We ran rev-vdW-DF2 on CpH* on Rh(111) and found that its smallest bond length between C of the adsorbate and Rh of the surface is 2.12 angstrom and its max. C-C bond length (adsorbate) is 1.53 angstrom.